BMg2Ni3 (R-3m), B(i)×, 24-atom cell, from the pure elements / PET-OMat-S (machine-learned potential) / defect formation energy: 0.79 eV